Computed values

Crystal	Symmetry	Case	Theory	Remark	Result
pristine Pt(111) surface	-	etch step HCl(g) → Cl (on 3 Pt) + H (on 1 Pt) (HCl breaking its H-Cl bond), 1.07 nm² surface cell	rev-vdW-DF2//r²SCAN+rVV10	not checked against measurements; its electronic state is in doubt	adsorption energy before reaction (negative if bound) -0.25 eV; reaction energy (from the separated reactants to the product) -0.93 eV
diamond (carbon)	-	point defect Au(C), within the relaxation time approximation at 300 K, 1 × 10^20 defects per cm^3, each with charge -1 and 2 unpaired electrons, no scattering by free carriers	r²SCAN + T-matrix and Boltzmann transport	this method missed its lab check on dopants that give free carriers; leaves out scattering by the defect's spin or reorientation; rough, as its spin state depends on the k-points	phonon frequency (below which 50% of the heat is carried) 16 THz; phonon mean free path (below which 50% of the heat is carried) 66 nm
HfO2/SiO2 on strained Si0.75Ge0.25(001) with the in-plane lattice constant of Si	-	O atom (bonded to 1 Si at 1.60 Å and 2 Hf at 2.09 to 2.23 Å; 0.1 Å into the amorphous HfO2 from the SiO2/HfO2 interface nearest the channel's lower face) in a stack	r²SCAN ΔSCF on HSE06 geometries	atoms' shifts narrowly missed their lab check; one small model of the interface; the alloy is an ordered stand-in; includes this model's interface dipole	core-level O 1s binding-energy shift (relative to the mean line inside the amorphous SiO2 on the channel's upper face) -0.52 eV
free pair of neutral sodium and mercury atoms	-	head-on approach along the lowest potential curve found, at the stated c.m. energy	scalar-relativistic LDA	not checked against measurements	distance of closest approach (at 1 eV) 2.173 Å; distance of closest approach (at 3 eV) 1.916 Å; distance of closest approach (at 10 eV) 1.598 Å; distance of closest approach (at 30 eV) 1.316 Å; distance of closest approach (at 100 eV) 1.027 Å; distance of closest approach (at 300 eV) 0.777 Å
the reaction Ir(cyclo[C(CHCH3)CHCHCHCH])(cod)* → Ir(cod)* + cyclo[C(CHCH3)CHCHCHCH]* on Al/Ir-terminated IrAl(110)	-	cod: 1,5-cyclooctadiene	RPBE//rev-vdW-DF2	this method puts whole depositions too far uphill	reaction energy (each species adsorbed separately) -1.51 eV
the fcc Ag(111) / fcc Rh(111) junction	-	listed from the bottom up, matched at 13:16 surface cells, strained by up to 1.4%, each crystal's close-packed rows turned from the last one's by 14°	PBEsol + Landauer transport	the same calculation in r2SCAN missed its lab check; an idealized interface	specific resistance 0.575 fΩ m²; mean electron reflection probability (incident from the lower Ag) 16.1 %; mean electron reflection probability (incident from the upper Rh) 67.4 %; Landauer conductance per area 0.7252 ×10¹⁵ S/m²
amorphous multicomponent oxide with In, Ga and Zn cations in a mole ratio of 2:2:1	-	O atom (bonded to 3 In at 2.07 to 2.10 Å), undefected host, quenched structure no. 4	r²SCAN with semicore states	such values missed their lab check; a learned potential made the glass	quadrupole coupling C_Q of ¹⁷O 3.46 MHz
a free-standing (001) film of 6 cation layers cut from monoclinic (P21/c) HfO2	-	2×1 cell, bare, doped with 2 Al for Hf and 1 O vacancy per 53 Å² cell, dopants in the second cation layer	r²SCAN+rVV10	not checked against measurements; the k-mesh can miss a band edge	ionisation energy (face near the dopants) 6.78 eV; ionisation energy (far face) 6.88 eV; electron affinity (face near the dopants) 3.12 eV; electron affinity (far face) 3.22 eV; theoretical band gap (counting any surface states) 3.66 eV
monoclinic InGaZnO4 (indium gallium zinc oxide)	P2/m, no. 10	point defect Ir(Ga), Ga and Zn ordered in rows, charge +1, spin 1/2, about Cs symmetry, nucleus: In with 6 O at 2.16 to 2.23 Å, 5.0 Å from the atom with the most spin, mean of 2 alike	PBEsol on HSE06 geometries	the isotropic part lacks core polarization	isotropic ¹¹⁵In hyperfine coupling a 8.16 MHz; axial ¹¹⁵In hyperfine coupling b (A∥ = a + 2b) 0.22 MHz
amorphous In-Zn oxide (In:Zn = 1:3)	-	O atom (bonded to 1 In and 3 Zn; 2.77 Å from the defect) at an O vacancy holding one H (charge -1; as H on metal; the missing O was bonded to 1 In and 3 Zn; nearest metals Zn at 1.5 Å, Zn at 1.7 Å, Zn at 1.8 Å, Zn at 2.6 Å and Zn at 2.9 Å)	r2SCAN	not checked against measurements; a learned potential made the glass; metals trap two of the electrons, and in HSE06 such forms are almost never as stable as charge +1; without the cell's charged background, about 0.2 eV higher per unit of positive charge; with the core hole its sign may differ	initial-state O 1s binding-energy shift (relative to its element's mean in the defect-free film) -0.05 eV; initial-state O 1s binding-energy shift (relative to the same atom without the defect) -0.07 eV
Cr on S's site in free-standing monolayer 2H-WS2	-	-	rev-vdW-DF2	such values missed their lab check	transition level above valence band (+1/0) 0.19 eV; transition level below conduction band (+1/0) 1.67 eV; transition level relative to the vacuum level (+1/0) -5.74 eV; transition level above valence band (0/-1) 1.30 eV; transition level below conduction band (0/-1) 0.57 eV; transition level relative to the vacuum level (0/-1) -4.63 eV
layered hexagonal (held flat) GaN with La on 16.7% of the cation sites	-	clamped to the wurtzite phase's (0001) plane at +1% biaxial strain, one quasi-random Ga40La8N48 cell	r²SCAN+rVV10	-	mean Bader charge of Ga 1.62 e; mean Bader charge of La 1.87 e; mean Bader charge of N -1.67 e
Al(N(CH3)2)Cp adsorbed on Al-terminated RuAl(100)	-	-	rev-vdW-DF2	-	shortest bond from adsorbate Al to surface Ru 2.41 Å; shortest bond from adsorbate Al to surface Al 2.66 Å; shortest bond from adsorbate N to surface Al 2.05 Å; Al-N bond length within the adsorbate 1.97 Å; C-N bond length within the adsorbate 1.47 Å; Al-C bond length within the adsorbate 2.21 Å
the gas-phase dissociative ionization e⁻ + InMe(OEt) → InMe⁺ + OEt + 2 e⁻	-	-	CCSD(T)//ωB97X-D3(BJ)	not checked against measurements; a structure keeps a stray imaginary mode	thermochemical threshold energy at 0 K 9.28 eV
gas-phase reaction SiCl3(NHiPr) → SiHCl3 + HN=CMe2	-	-	PBE0-D3(BJ)	not checked against measurements	activation enthalpy at 298 K (one step) 269.2 kJ/mol; activation entropy at 298 K and 1 bar (one step) -10 J/(mol K)
Au_2 cluster on the clean α-Al2O3(0001) surface	-	most stable configuration found, no reaction with the surface	PBEsol	the same calculation in r2SCAN+rVV10 missed its lab check; the flat form isn't level	binding energy per atom against isolated adatoms (positive if bound) 1.22 eV; energy to detach one atom as an isolated adatom 2.45 eV; energy per atom relative to the bulk metal 1.50 eV; binding energy per atom against free atoms (positive if bound) 2.23 eV
AlMe2Cl adsorbed on bare zinc-blende ZnS(110)	-	adsorbed as the whole molecule, 0.82 per square nanometre	ωB97M-V//r²SCAN+rVV10	the same calculation in r2SCAN+rVV10 missed its lab check	adsorption energy (against half a free [AlMe2Cl]2 molecule) -0.92 eV
gas-phase reaction ZnCl(NiPr2) → ZnCl(NHiPr) + propene	-	-	r²SCAN-D4//PBE0-D3(BJ)	not checked against measurements	reaction enthalpy at 298 K 79.2 kJ/mol
isolated neutral Cu–Cu atom pair	-	lowest potential curve found, separated-atom asymptote set to zero	scalar-relativistic MP2	not checked against measurements	interaction energy (0.9 Å apart) 147.4 eV; interaction energy (1 Å apart) 89.59 eV; interaction energy (1.1 Å apart) 55.31 eV; interaction energy (1.4 Å apart) 11.28 eV; interaction energy (1.5 Å apart) 5.987 eV; interaction energy (1.6 Å apart) 2.653 eV
Ta-substituted CaTiO3 perovskite (2 Ta replacing Ti, 1 Ca vacancy, 8-f.u. cell)	-	lowest-energy configuration found, zero stress, space group P1, pseudocubic axes a ≤ b ≤ c, single-domain response at 0 K and constant strain	r²SCAN+rVV10 with PBEsol's Born charges and ε∞	this method missed its lab check; the cell is polar, so this may be a frozen ferroelectric's response; r2SCAN+rVV10 overestimates undoped CaTiO3's permittivity	permittivity between fields of ±1 MV/cm (along b) 102; polarization induced by 1 MV/cm (along b, in the stiffer sense) 8.62 μC/cm²; energy density stored at 1 MV/cm (along b, in the stiffer sense) 4.01 J/cm³; polarization induced by 1 MV/cm (along b, in the softer sense) 9.32 μC/cm²; energy density stored at 1 MV/cm (along b, in the softer sense) 4.40 J/cm³
a 5-atom Pd cluster on Si(111), with one CH3 on each top Si atom	-	lowest form found, unreacted with the surface	PBEsol	the same calculation in r2SCAN+rVV10 missed its lab check; may include a change of the surface itself; a much lower form may have been missed; rests on an intact structure that is metastable against reacting with the surface	energy to split into adsorbed clusters of 3 and 2 atoms 2.06 eV
amorphous multicomponent oxide with In, Ga and Zn cations in a mole ratio of 2:1:1	-	In atom (bonded to 5 O and 1 H; to 6 O without the defect; 2.14 Å from the defect) at an O vacancy holding one H (charge -1; as H on metal; the missing O was bonded to 1 In, 1 Ga and 1 Zn; nearest metals Zn at 1.9 Å, In at 2.2 Å, Ga at 2.4 Å, Ga at 3.0 Å and Ga at 3.4 Å)	HSE06 on r²SCAN geometries	such values missed their lab check, which had only other elements; a learned potential made the glass; metals trap two of the electrons, and in HSE06 such forms are almost never as stable as charge +1; includes a lasting rearrangement of the glass	quadrupole coupling C_Q of ¹¹⁵In -262 MHz
T-phase (P42/nmc) HfO2 (101) film with 5 layers of metal ions and vacuum on both sides	-	indices for (a, b, c) = (3.6, 3.6, 5.2) Å, 4 HF(ads) per 45 Å² on each side	r²SCAN on r²SCAN+rVV10 geometries	not checked against measurements	energy of the crystal that it was cut from relative to the bulk monoclinic (P21/c) phase 147.5 meV per cation
amorphous SiO2 with 4.1 OH groups/nm²	-	Cl atom (in ClHHfO; bonded to Hf; accepting an H bond from O) of the adsorbed product of the step (O)2HfCl2* + H2O → (O)2HfCl(OH)* + HCl (earlier: HfCl4 binds at O-H and loses Cl as HCl, then the grafted group loses Cl as HCl to another O-H), at a coverage of 0.69/nm²	r²SCAN ΔSCF on r²SCAN+rVV10 geometries	not checked against measurements; one small patch, and a learned potential made the glass; the surface is metastable, as it has a lower form; the product may have lower forms	core-level Cl 2p3/2 binding-energy shift (relative to Cl bonded to Hf in gaseous HfCl4) -1.08 eV; initial-state part of the Cl 2p3/2 shift (relative to Cl bonded to Hf in gaseous HfCl4) -0.59 eV; final-state (screening) part of the Cl 2p3/2 shift (relative to Cl bonded to Hf in gaseous HfCl4) -0.49 eV
F-43m GaAs with [Zn_Ga] = 1.4×10²¹ cm⁻³ (6.25% of Ga sites)	-	neutral dopants in a periodic supercell, undoped r2SCAN lattice parameters, without SOC	HSE06 on r²SCAN geometries	not checked against measurements	number of free holes per dopant 1; theoretical band gap of the undoped host 1.300 eV
α-PbO2-type TiO2 supercell of 16 formula units with 1 Ti replaced by Ba and another 2 by Ta	-	fully optimized lattice, most stable atomic arrangement found	r²SCAN+rVV10	this method missed its lab check; the rutile cell is partly reconstructed; the rutile cell can't hold a distortion that may lower it; the α-PbO2-type cell is partly reconstructed; these methods wrongly put other TiO2 phases below rutile; the α-PbO2-type cell's phonons weren't tested	energy relative to the rutile phase -93.6 meV per formula unit
a-Ga-Zn-O (cation ratio Ga:Zn = 2:1)	-	O vacancy holding one H (charge 0; as H on metal; the missing O was bonded to 2 Ga and 1 Zn; nearest metals Ga at 1.8 Å, Ga at 2.1 Å, Zn at 2.4 Å, Ga at 3.6 Å and Ga at 3.6 Å)	LAK on r²SCAN geometries	not checked against measurements; a learned potential made the glass; it may ionize in a larger cell; this form is never the stable one in HSE06	standard deviation of the whole ESR pattern from In, Ga and H hyperfine splittings 156.1 mT; standard deviation of the whole ESR pattern from In, Ga and H hyperfine splittings (without the nucleus that adds most) 12.0 mT; participation ratio of the spin (as a share of a cell of about 170 atoms) 0.024
SiH3–OSiH3 + H3PO4 reaction in water (Si–O cleavage, cluster model of hydrogen silsesquioxane)	-	3 additional explicit water molecules, 1 M etchant, direct pathway without adduct formation	PBE0-D3(BJ)/SMD//B3LYP-D4	this method missed its lab check	Gibbs energy of the reactant complex relative to the separated reactants (25 °C) 30.0 kJ/mol; Gibbs energy of the transition state relative to the separated reactants (Si-O forms, Si-O breaks and 3 H transfers, 25 °C) 55.7 kJ/mol; Gibbs energy of the product complex relative to the separated reactants (25 °C) 18.7 kJ/mol
free pair of neutral vanadium and strontium atoms	-	in the lowest electronic state located	scalar-relativistic r²SCAN	-	energy of the next electron configuration found above the lowest (2.6 Å apart) 0.30 eV
Si-substituted Pca2₁ HfO2, 6.25% of cation sites	-	coherently strained (001) film, +1% biaxial, disorder represented by one Hf30Si2O64 quasirandom cell, single ferroelectric domain, 1-axis long, 3-axis parallel to the fluorite-referenced polarization	PBEsol	not checked against measurements; the polar phase is strongly distorted	elastic constant C44 78 GPa; elastic constant C55 36 GPa; elastic constant C66 79 GPa
free pair of neutral palladium and lead atoms	-	lowest potential curve found, separated-atom asymptote set to zero	scalar-relativistic LDA	not checked against measurements	interaction energy (0.9 Å apart) 493.6 eV; interaction energy (1 Å apart) 313.3 eV; interaction energy (1.1 Å apart) 202.0 eV
SiHCl3 + Si2H6 → SiH3SiHCl2 + SiH3Cl (silylation, gas phase)	-	-	PW6B95-D3(BJ)//ωB97X-D3(BJ)	not checked against measurements	activation enthalpy at 298 K (from separated reactants, singlet path) 220.8 kJ/mol